PBEsol on rescaled r2SCAN geometries gives a freestanding (100) thin film (t = 0.66 nm) of cobalt monosilicide (CoSi) (P2_13) (film of 12 atomic layers, two mixed Co/Si surfaces cut 0.87 Å above the underlying Co/Si layer, top surface covered with an ordered chlorine adlayer of 5.2 atoms nm⁻²) (remark: not checked against measurements) an E_ads per Cl atom (vs. ½ Cl2, negative = exothermic, ZPE excluded) of -1.85 eV.
r²SCAN gives indium oxide (In2O3) (Ia-3) (cubic bixbyite under relaxed (011)[100] shear) an E_strain at shear strain γ = 21% of 112.0 meV/atom, an E_strain at shear strain γ = 22.8% of 129.9 meV/atom, an E_strain at shear strain γ = 24.5% of 148.6 meV/atom and an E_strain at shear strain γ = 28% of 185.9 meV/atom.